{"compound": "MgCdSi2P4", "space_group": "No. 82", "system": "cadmium-site zinc (Zn_Cd), substituted fraction x = 1/4", "method": "optPBE-vdW", "calculated width of the largest electronic gap close to EF [eV]": 1.558, "calculated HOMO-LUMO gap [eV]": 1.558}